According to PBEsol, ordered Ge0.5Sn2.5N4 (Pm) has a lowest zone-centre optic mode frequency (negative when imaginary) of -70.41 cm-1.